Computed values

When CsMnFeSe₃ (C222₁) is calculated with r²SCAN, the net spin moment is 0.00 μ_B/atom.

We ran GGA-PBE on Mg₂As₂O₅ (C2/c) and found that its ρ is 2.90 g/cm³ and its cohesive energy Ec is 4.60 eV atom⁻¹.

We ran HSE06 on ordered Cs₀.₅Rb₀.₅LuO₂ (P6₃/mmc) and found that its calculated energy gap is 4.30 eV.

When Ni₃Cu (R3̄m) is calculated with r²SCAN, the formation energy is 0.03 eV atom⁻¹.

When Mn₆Be₇ (I4/mmm) is calculated with r²SCAN, the net spin moment is 0.00 μ_B/atom.

When CdAsO2Cl (P21) is calculated with HSE06+D3, the calculated energy gap is 3.78 eV.

We ran PBEsol, harmonic on MgPd₂Ga (Fm3̄m) and found that its lowest Γ-point optical phonon frequency (PBEsol, negative if imaginary) is 117 cm⁻¹, its highest Γ-point phonon frequency without LO-TO splitting (PBEsol) is 287 cm⁻¹, its lowest cell-doubling zone-boundary phonon frequency from PBEsol (imaginary frequencies given as negative) is 65 cm⁻¹, its largest imaginary phonon frequency from PBEsol (shown as negative, 0 if none) is 0 cm⁻¹, its PBEsol highest phonon frequency ω_max is 295 cm⁻¹ and its average phonon frequency (PBEsol) is 157 cm⁻¹.

We ran r²SCAN on LiScIr2H6 (Fm-3m) and found that its shear modulus G is 40 GPa and its Young's modulus of elasticity is 111 GPa.

When Nb2CS MAX phase (P63/mmc) is calculated with r2SCAN+rVV10, the net spin moment is 0.00 μ_B/atom.

We ran HSE06 on Rb₂HgF₄ (I4/mmm) and found that its calculated Eg^dir is 5.21 eV, its ρ is 5.04 g/cm³ and its signed distance to the hull of all other phases (positive above) is 6 meV per atom.

We ran r²SCAN on γ-LiFeO₂ and found that its V/N is 8.9 Å3/atom.

When KTiF₄ (P4/mmm) (element: Ti) is calculated with PBEsol+U+V (U and V by linear response), the largest magnetic moment on any atom calculated with PBEsol+U+V is 0.69 μB.